Simulation summary

* tetragonal FeV (P4/mmm, tetragonal): PBEsol+SOC density of states within about 0.2 eV of the Fermi level 1.066 states/eV per atom, largest spin moment on one atom 1.726 μB, largest orbital moment on one atom, in size 0.057 μB [experimental value: FeV (Pm-3m): ordered moment 0.91 μB (for Fe, ordered alloy, average Fe moment)]
* cubic CuCo4Ti (F-43m, cubic): DFT (PBEsol) density of states within about 0.2 eV of the Fermi level 1.358 states/eV per atom, spin polarisation near the Fermi level -61.53 %, largest spin moment on one atom 1.086 μB
* cubic Co4NbMn (F-43m, cubic): DFT (PBEsol) density of states within about 0.2 eV of the Fermi level 1.133 states/eV per atom, spin polarisation near the Fermi level -45.36 %, largest spin moment on one atom 3.229 μB
* tetragonal Hg4Au (I4/m, tetragonal): r2SCAN meta-GGA density of states within about 0.2 eV of the Fermi level 0.300 states/eV per atom, elastic constant C11 45.90 GPa, elastic constant C12 44.17 GPa, elastic constant C13 19.82 GPa, elastic constant C33 31.33 GPa, elastic constant C44 -6.56 GPa
* monoclinic Al5Zn2Ti (C2/m, monoclinic), -1% biaxial strain parallel to (010): optPBE-vdW density of states within about 0.2 eV of the Fermi level 0.336 states/eV per atom
* trigonal MoZrPtSe6 (P3m1, trigonal): r²SCAN+rVV10 density of states within about 0.2 eV of the Fermi level 0.208 states/eV per atom
* tetragonal V2LaSi2C (P4/mmm, tetragonal): vdW-DF2 density of states within about 0.2 eV of the Fermi level 0.711 states/eV per atom
* trigonal NiFe2 (P-3m1, trigonal), -1% biaxial strain parallel to (11-20): DFT (PBEsol) density of states within about 0.2 eV of the Fermi level 1.357 states/eV per atom, mean Fermi velocity 2.546 10⁵ m/s, largest spin moment on one atom 2.344 μB, energy relative to the unstrained cell 2.676 meV/atom, mean in-plane stress, positive in tension -3.625 GPa
* orthorhombic Al5Hf3 (Pmmm, orthorhombic): HSE06 hybrid DFT density of states within about 0.2 eV of the Fermi level 0.318 states/eV per atom
* trigonal Ti6C (P-31m, trigonal): DFT (PBEsol) density of states within about 0.2 eV of the Fermi level 0.946 states/eV per atom
* CoNi2Se4 (C2/m), +0.5% biaxial strain in the (010) plane: vdW-DF-cx density of states within about 0.2 eV of the Fermi level 0.656 states/eV per atom
* cubic Ga7Ti (Fm-3m, cubic), (001)-plane biaxial strain: +1%, cell clamped out of plane: PBEsol+SOC density of states within about 0.2 eV of the Fermi level 0.540 states/eV per atom, energy relative to the unstrained cell 1.803 meV/atom, mean in-plane stress, positive in tension 1.703 GPa
* tetragonal Zr4TiHfSi4 (P4/m, tetragonal): rev-vdW-DF2 density of states within about 0.2 eV of the Fermi level 0.892 states/eV per atom
* tetragonal PdCuN2 (I-42d, tetragonal): MVS density of states within about 0.2 eV of the Fermi level 0.645 states/eV per atom
* trigonal Sn4InNi2Au (P-3m1, trigonal), -1% biaxial strain parallel to (11-20): r²SCAN+SOC density of states within about 0.2 eV of the Fermi level 0.391 states/eV per atom
* tetragonal NiMn7N2 (P4/mmm, tetragonal), fixed Mn7PdN2 cell: DFT (PBEsol) (remark: doubtful) density of states within about 0.2 eV of the Fermi level 0.908 states/eV per atom, spin polarisation near the Fermi level -30.46 %, largest spin moment on one atom 2.942 μB